Formula, Symmetry, Theory, Result
C₇H₄BrF₂NO, No. 19, r2SCAN+rVV10, C 2p PDOS per atom integrated over occupied states 2.5; occupied C 2p band centre relative to the VBM -5.27 eV; H 1s PDOS per atom integrated over occupied states 0.7; occupied H 1s band centre relative to the VBM -6.44 eV; O 2p PDOS per atom integrated over occupied states 4.7; occupied O 2p band centre relative to the VBM -3.11 eV
Ti2NbSi2, P4/mbm, DFT (r2SCAN), Ti 3d PDOS per atom integrated over occupied states 3.0; centre of gravity of the occupied Ti 3d states with respect to the Fermi energy -1.80 eV; Nb 4d PDOS per atom integrated over occupied states 4.4; centre of gravity of the occupied Nb 4d states with respect to the Fermi energy -1.85 eV; Si 3p PDOS per atom integrated over occupied states 3.0; centre of gravity of the occupied Si 3p states with respect to the Fermi energy -3.42 eV
KScI₄, No. 15, r2SCAN+rVV10, K 3p PDOS per atom integrated over occupied states 6.0; occupied K 3p band centre relative to the VBM -12.94 eV; Sc 3d PDOS per atom integrated over occupied states 1.6; I 5p PDOS per atom integrated over occupied states 5.4; occupied I 5p band centre relative to the VBM -1.38 eV
Hf₄RuRh₃, No. 123, DFT (r2SCAN), Hf 5d PDOS per atom integrated over occupied states 2.9; centre of gravity of the occupied Hf 5d states with respect to the Fermi energy -3.36 eV; Ru 4d PDOS per atom integrated over occupied states 7.4; centre of gravity of the occupied Ru 4d states with respect to the Fermi energy -3.13 eV; Rh 4d PDOS per atom integrated over occupied states 8.3; centre of gravity of the occupied Rh 4d states with respect to the Fermi energy -3.49 eV